Calculated properties

Task: estimate the r²SCAN+SOC result for Ti2Pt2Cu2InAl in #115.
Answer: electronic DOS in a window of about ±0.4 eV centered on the Fermi energy 0.410 states/eV per atom